First-principles data

Hf₂Ta₂Te₃SSe₄ in Cm, monoclinic by rev-vdW-DF2 -> calculated bandgap 0.00 eV